Simulation summary

Co2Ag2Cu, (001) film, about 11 Å thick (on the ordered crystal's own axes), with Ru for the outermost Ag
functional: PBEsol
E_vac − E_F: 5.10 eV

Y₆Bi₃TeSe₂(010) surface (C2/m), 12.8 Å slab
functional: HSE06
E_vac − E_F: 3.18 eV

Sb₄STe₅, neutral antimony-on-tellurium antisite (site 2 of 3) in a sheet, periodic cell with 40 atoms
functional: HSE06
remark: doubtful
E_vac − E_F: 5.16 eV

CuAu₅Sn₄(110) surface (I4), 11.8 Å slab
functional: PBEsol
E_vac − E_F: 4.37 eV